| Crystal | Symmetry | Case | Theory | Calculated band gap [eV] | experimental value |
|---|---|---|---|---|---|
| tetragonal silicon disulfide | - | - | DFT (PBEsol) | 2.91 | - |
| AgInTe2 (silver indium telluride) | I-42m | biaxial ε_∥ = -0.5%, (110) plane | DD-r²SCANH | 1.93 | unstrained AgInTe2 (I-42d): band gap = 0.99 eV (300 K, indirect, absorption) |
| Sm2ZnGa | P4/mmm | - | HSE06 hybrid DFT | 0.00 | - |
| In2TeS | Pmn2_1 | - | B3LYP | 2.12 | - |
| NaVCl6 | R-3 | - | DFT (PBEsol) | 0.87 | - |
| Sr2CuO2Cl | R-3m | lattice fixed to that of Sr2CuO2Br | DFT-LDA | 2.38 | - |
| GaBP2 | R3m | - | LDA (VWN) | 0.40 | - |
| BaZn | Cmcm | - | optB88-vdW | 0.00 | - |
| Rh3Ni2 | C2/m | - | PBEsol+DMFT | 0.00 | - |
| CaYTeSe | Cm | - | r²SCAN+SOC | 0.00 | - |
| TaNb5AsBi5 | Imm2 | - | HSE06 hybrid DFT | 0.00 | - |
| Mg4IrRhSn2 | P-6m2 | - | optB88-vdW | 0.00 | - |